Simulation summary

Calculations on MnV5B8 (C2) (-1.5% biaxial strain in the (100) plane, other dimensions held) with DFT-HSE06 yield a mean density of states in a window of roughly ±0.4 eV centred on E_F of 0.235 states/eV per atom and a spin polarization near the Fermi level of -0.37 %.
Calculations on AuS3ScSn (Cmcm) (lattice fixed to that of YAuSnS3) with DFT-PBEsol yield a hole effective mass (harmonic mean over directions) of 0.308 mₑ.
Calculations on BaCr2O5 (Pmmn) with DFT-r2SCAN yield a frequency of the lowest Γ-point optical mode (negative values denote imaginary frequencies) of 51.88 1/cm.
With DFT-HSE06, we obtain for Ag3CuSr4Zn2 (Cm) (+2% equibiaxial strain in (001), other strain components zero) a mean density of states in a window of roughly ±0.2 eV centred on E_F of 0.453 states/eV per atom, a total energy per atom referenced to zero strain of 4.597 meV atom⁻¹ and an average in-plane stress (σ_xx + σ_yy)/2 (tensile > 0) of 1.230 GPa.